Calculated properties

[r2SCAN] triclinic Y4MnN5 [P-1, No. 2]: net moment = 0.00 μB per atom
[r2SCAN] monoclinic Rb6Co2O7 [P2_1/c, No. 14], (10-2) surface plane: ionization potential = 3.05 eV
[r2SCAN+rVV10] Mg2Sc2Se5 [C2/m]: energy of formation = -1.75 eV per atom
[HSE06] rhombohedral LaAl7V6O18 [R-3, No. 148]: volume = 9.6 Å³ per atom
[r2SCAN+rVV10] BiPtO4 [P2]: density = 10.41 g/cm³, energy above competing phases = 75 meV/atom, cohesive energy = 4.27 eV/atom, states at Fermi level = 0.19 per eV per atom
[DD-RSH-CAM with spin-orbit coupling] monoclinic ZnBe2Si3N6 [C2, No. 5]: calculated excess of the least direct gap over the band gap by DD-RSH-CAM = 0.38 eV
[r2SCAN+U+rVV10] Pb3TiO4 [P42/mbc]: net moment = 0.00 μB per atom
[r2SCAN+rVV10] trigonal HfZnP [P3m1, No. 156]: calculated band gap = 0.00 eV
[r2SCAN] La2AlWN5 [P1]: energy of formation = -1.38 eV per atom
[r2SCAN+D4] rhombohedral Ga2Sb2Se3 [R3m, No. 160]: shear modulus = 19 GPa, Young's modulus = 48 GPa
[r2SCAN] monoclinic Ag3(HSeO4)(SeO4) [Cc, No. 9]: density = 5.40 g/cm³, energy above competing phases = 26 meV/atom, cohesive energy = 3.34 eV/atom
[r2SCAN+rVV10] orthorhombic ZnNi3S4 [Pmn2_1, No. 31]: calculated band gap = 0.68 eV
[r2SCAN+rVV10] monoclinic Mo5O14Cl2 [Cm, No. 8]: energy of formation = -1.96 eV per atom
[r2SCAN+rVV10] monoclinic Co2Sc2Se5 [Cm, No. 8]: calculated band gap = 0.79 eV
[r2SCAN] (NO2)Zr2(PO4)F6 [I41md]: bulk modulus = 36 GPa
[r2SCAN+rVV10] orthorhombic NbNi3Se5 [Pmn2_1, No. 31]: largest atomic moment = 1.01 μB, magnetisation = 0.00 T, size of the spin polarisation at Fermi level = 0.00 %
[r2SCAN] trigonal Ba6Si [P-3m1, No. 164]: density = 3.30 g/cm³, cohesive energy = 2.49 eV/atom
[r2SCAN] Fe4NiPd3 [I4/mmm]: energy of formation = -0.09 eV per atom
[PBEsol] hexagonal Cr2GeC [P6_3/mmc, No. 194], (10-12) surface plane, non-spin-polarized: surface energy = 2.01 J/m²
[r2SCAN+rVV10] monoclinic GeIrF8 [Cc, No. 9] (remark: the magnetic order is undecided): net moment = 0.00 μB per atom
[r2SCAN] orthorhombic Au2ScRuO6 [Pmma, No. 51] (remark: the magnetic order is undecided): net moment = 0.10 μB per atom
[r2SCAN+rVV10] Cu2SnO5 [P2]: volume = 10.6 Å³ per atom
[r2SCAN] tetragonal Ca2WAl [P4/nmm, No. 129]: net moment = 0.00 μB per atom
[r2SCAN] tetragonal Mn2IrPt [P4/mmm, No. 123]: largest atomic moment = 3.79 μB, magnetisation = 0.00 T, size of the spin polarisation at Fermi level = 0.00 %, lead of parallel spins over the best other order = -117 meV per magnetic atom
[PBEsol+DMFT at 1200 K, paramagnetic] monoclinic Na5RuO4 [C2/m, No. 12], double counting: following, bands: pbesol, kelvin: 1200: paramagnet's gap by DMFT = 1.2 eV, paramagnet's largest lasting local moment along one axis by DMFT = 2.63 μB, largest instantaneous local moment along one axis by DMFT = 2.83 μB
[PBEsol] tetragonal Mg2Ta7V2Be32C26 [P4/mmm, No. 123]: shear modulus = 204 GPa, Young's modulus = 468 GPa
[r2SCAN] monoclinic Na2Be2Ni7ScAl12O36 [Pm, No. 6] (remark: the magnetic order is undecided): largest atomic moment = 1.98 μB, magnetisation = 0.06 T, lead of parallel spins over the best other order = 0.0 meV per magnetic atom
[r2SCAN+rVV10] trigonal Y2ZnAs2Se [P3m1, No. 156]: volume = 23.8 Å³ per atom
[r2SCAN+U] V3O4 [I41md]: volume = 10.8 Å³ per atom
[r2SCAN] monoclinic BaLa2Mn3N6 [C2, No. 5]: largest atomic moment = 3.31 μB, magnetisation = 0.06 T, lead of parallel spins over the best other order = -129 meV per magnetic atom
[r2SCAN] tetragonal BaGa3SbO5 [P4_1, No. 76]: calculated least direct gap = 2.27 eV
[r2SCAN+rVV10] HfSbPS6 [P21]: calculated band gap = 1.30 eV